Simulation summary

Y6ZrO12 [R-3] was studied in DFT (r2SCAN), where its electronic density of states near the Fermi level (within about 0.4 eV) equals 0.757 states/eV per atom.

Tin at the gallium position (Sn_Ga) in Cu2GaY4Zn [#166] (1 in 4) was studied in PET-OMat-S (machine-learned potential), where its substitution energy E_sub equals -0.2 eV.

Within DFT (r2SCAN), Sc4Ru3Si [P4/mmm] is found to have an average volume per atom of 17 A^3/atom.

Within DFT (LDA), gallium at the silicon position (Ga_Si) (next to 1 Ge and 3 Si) in Ge2Si3 [#80] (1 in 24) (remark: doubtful: it includes the strain energy of another functional's geometry) is found to have a substitution energy E_sub of 0.5 eV.